1. Be-doped wurtzite ZnO with Be on 25% of cation sites, (0001) monodomain film, in-plane biaxial strain 0%, a single quasi-random Zn36Be12O48 configuration: r²SCAN+rVV10 (remark: this method missed its lab check) piezoelectric strain coefficient d33,f of a clamped thin film, normal to the film plane 4.47 pm/V
2. clean W(110) surface, inhibitor layer of (diethylamino)trimethylsilane (bound by SiMe3(NEt2) → SiC7H18N* + ½ H2), grafting density 0.7 molecules/nm², 1.48 nm² simulation cell: r²SCAN+rVV10 mean silicon-tungsten bond length to the surface 3.15 Å, mean carbon-tungsten bond length to the surface 2.36 Å, mean nitrogen-tungsten bond length to the surface 2.45 Å, average Bader partial charge of the largest surface-bound fragment of a molecule -0.62 e, difference in cell dipole moment, inhibited minus uninhibited surface (positive if its positive end points outward) 1.02 e Å